Simulation summary

Q: What does RPA+ on r2SCAN's orbitals give for vacancy-assisted diffusion of substitutional Mg on Ga sites in GaP (charge state -4) (remark: The guest and the vacancy have formal charges of one sign, so they may repel, and be kept together only by the definition; In r2SCAN a form with the empty site further from the guest, or the host further rearranged, lies up to 0.3 eV below the lowest compact form; The r2SCAN search in 216 sites also met a path whose top is at only about 1.8 eV; this method missed its lab check)?
A: The three-dimensional diffusion barrier is 2.10 eV.

Task: estimate the HSE result for Cl diffusing interstitially in In2O3 (bixbyite, charge state +1) (remark: this method missed its lab check).
Answer: three-dimensional diffusion barrier 1.46 eV

Task: estimate the CCSD(T) embedded in RPA+ result for He diffusing interstitially in MgO (charge state 0) (remark: this method missed its lab check).
Answer: three-dimensional diffusion barrier 0.76 eV

Q: What does HSE give for vacancy-assisted diffusion of substitutional Sn on Al sites in Al2O3 (θ-phase, charge state -2) (remark: The r2SCAN search in the smaller supercell gave a path whose top lies 0.3 eV above this path's highest saddle in that same cell; this method missed its lab check)?
A: The activation energy for migration along [0 1 0] is 2.69 eV.

Task: estimate the RPA+ on HSE06's orbitals result for O diffusing interstitially in AlN (charge state -2) (remark: this method missed its lab check).
Answer: activation energy for migration in the (0 0 1) plane 1.24 eV

Task: estimate the HSE result for Te migration by the vacancy mechanism in C (space group Fd-3m) (diamond-cubic, on C's site, paired with a vacancy of C, charge 0) (remark: r2SCAN's barrier changed by -0.51 eV from the smaller supercell to the larger, so it may not be converged in the cell's size).
Answer: three-dimensional migration energy 10.85 eV

Q: What does r²SCAN give for vacancy-assisted diffusion of substitutional In on Hf sites in orthorhombic HfO2 (space group Pca21) (polar orthorhombic, charge state -5) (remark: The guest and the vacancy have formal charges of one sign, so they may repel, and be kept together only by the definition; The r2SCAN search in 96 sites also met a path whose top is at only about 2.2 eV)?
A: The (0 1 0) in-plane migration barrier is 2.73 eV, the highest solute-jump saddle-point energy Esp is 2.58 eV and the 3D migration energy Em (upper bound) is 3.95 eV.

Task: estimate the r²SCAN result for Co migration by the interstitial mechanism in SnO2 (space group P42/mnm) (rutile, charge +3) (remark: At the highest saddle the closed shell isn't the lowest electronic state; If the spin changes on the way, to 2 unpaired electrons, the barrier in r2SCAN could be as low as 1.11 eV; If the spin changes on the way, to 2 unpaired electrons, the barrier in HSE06 could be as low as 0.92 eV; If the spin changes on the way, to 4 unpaired electrons, the barrier in r2SCAN in the smaller cell could be as low as 1.18 eV).
Answer: migration barrier Em in the [0 0 1] direction 2.61 eV and 3D migration energy Em (upper bound) 3.12 eV

Q: What does HSE give for vacancy-assisted diffusion of substitutional S on O sites in Ga2O3 (β-phase, charge state +2) (remark: this method missed its lab check)?
A: The activation energy for migration along [0 1 0] is 2.11 eV.

Task: estimate the r²SCAN result for vacancy-assisted diffusion of substitutional Ni on Ca sites in cubic CaF2 (space group Fm-3m) (fluorite-type, charge state -2, unpaired electrons: 2).
Answer: three-dimensional migration energy 1.54 eV and highest solute-jump saddle-point energy Esp 1.47 eV

Q: What does HSE give for Cr diffusing interstitially in AlAs (charge state +1, unpaired electrons: 5)?
A: The three-dimensional migration energy is 0.71 eV.

Q: What does r2SCAN on a learned potential's paths give for Lu migration by the vacancy mechanism in Lu6Ge4O17 (space group P2/c) (charge: 3, path: the easiest)?
A: The Em is 1.75 eV.